Simulation summary

LAK on r2SCAN geometries run on amorphous In-Ga-Zn oxide (In:Ga:Zn = 3:1:1), O atom (bonded to 3 In and 1 Zn; 3.56 Å from the defect) at interstitial H (charge -1; as a hydroxyl; nearest metals Zn at 2.5 Å, In at 2.6 Å, In at 2.6 Å, Ga at 2.6 Å and In at 2.9 Å) (remark: such values missed their lab check; a learned potential made the glass; metals trap two of the electrons, and in HSE06 such forms are almost never as stable as charge +1; includes a lasting rearrangement of the glass) finished: C_Q (e²qQ/h) of ¹⁷O = 1.57 MHz
rev-vdW-DF2 run on a-InGaZnO4 (6.9 OH/nm²), band of the symmetric Ga-O stretch of OH bonded to Ga and W (mixed with the bend of OH bonded to Ga and W; one mode per cell) at the reacting site after the step O-WF5* + H2O → O-WF4(OH)* + HF (earlier: WF6 binds at O-H and loses F as HF), slab model with a cell area of 1.2 nm² (remark: such values missed their lab check in r2SCAN+rVV10; one small patch, and a learned potential made the glass; the product may have lower forms) finished: vibrational frequency in the harmonic approximation = 595 1/cm
transition-state theory on rev-vdW-DF2//r2SCAN+rVV10 run on wurtzite-phase ZnO(0001) ALD starting surface with 5.6 bridging hydroxyls (OH) per nm², reaction O-H* + O-Zn(OH)* → (O)2Zn* + H2O (condensation; following O-H* + ZnMe2 → O-ZnMe* + CH4 and then O-ZnMe* + H2O → O-Zn(OH)* + CH4; the grafted Zn is bonded to one O and one OH of the surface), 1.08 nm² simulation cell (remark: not checked against measurements; may be largely strain; the polar slab has an unscreened field; the products lie above the transition state) finished: log10 of the rate constant in s⁻¹ at 100 °C = -1.5, log10 of the rate constant in s⁻¹ at 200 °C = 1.4, log10 of the rate constant in s⁻¹ at 300 °C = 3.3, log10 of the rate constant in s⁻¹ at 400 °C = 4.6
DFT-HSE06 run on monoclinic hafnium(IV) oxide (P2_1/c), La_{Hf}–W_{Hf} complex, net charge -1, spin quantum number 1, approx. C1 local symmetry finished: integrated spin density summed over all Hf sites = 0.07 electrons, integrated spin density summed over all La sites = 0.00 electrons, integrated spin density summed over all O sites = 0.44 electrons, integrated spin density summed over all W sites = 1.49 electrons
optB88-vdW on rev-vdW-DF2 geometries run on bare Ta(110), ordered monolayer of the phosphonic acid C6H2F5O3P (R-PO(OH)2 → RPO3H* + ½ H2, R = pentafluorophenyl) (remark: not checked against measurements; a small difference, which magnifies errors) finished: reaction energy ΔEr per molecule inserted into the monolayer (from 3.26 to 3.72 molecules/nm², negative if downhill) = -2.1 eV, reaction energy ΔEr per molecule inserted into the monolayer (from 3.72 to 4.35 molecules/nm², negative if downhill) = -3.7 eV
r2SCAN with a full core hole run on Ga-Zn-O in the amorphous phase (Ga:Zn at. ratio 1:2), O atom (neighbours Zn at 1.88 Å (which has 4 O), Zn at 1.89 Å (3 O), Zn at 1.91 Å (4 O); 3.21 Å from the defect) at an O vacancy (charge 0; the missing O was bonded to 1 Ga and 3 Zn; nearest metals Zn at 1.6 Å, Zn at 1.7 Å, Ga at 1.8 Å, Zn at 2.3 Å and Zn at 3.5 Å) (remark: such values missed their lab check; a learned potential made the glass) finished: oxygen K-edge absorption threshold shift ΔE relative to the same atom in the absence of the defect = -0.16 eV, O K-edge XANES centroid shift (same atom, with defect minus without) = 0.17 eV
ωB97X-D3(BJ) run on reactant complex of the gas-phase ligand exchange Sc(acac)3 + BH3 → ScH(acac)2 + BH2OC(CH3)(CHC(CH3)(O)), singlet; acac: acetylacetonate finished: entropy minus the summed entropies of the isolated reactants, all at 1 bar and 298 K = -143.9 J/(mol K), d(C–B) of the additional bond between the reactants = 1.81 Å, C-B Mayer bond order (extra bond between the reactants) = 0.59, total Hirshfeld charge of the reactant 1 fragment = 0.39 e
PBEsol ΔSCF on r2SCAN+rVV10 geometries run on bare Cu(100), Cl atom (in Cl5Si2; bonded to Si, and to Cu of the surface; Cl-Si 2.17 Å, Cl-surface Cu 2.55 Å) of reacted Si2Cl6 (split into Cl5Si2 (on Cu) and Cl (on Cu)), coverage 0.99 per nm² (remark: not checked against measurements; other products may be lower) finished: BE(Cl 2p3/2) + Φ(adsorbate-free surface) − BE(Cl 2p3/2, Cl bonded to Si in Si2Cl6 gas) = -2.62 eV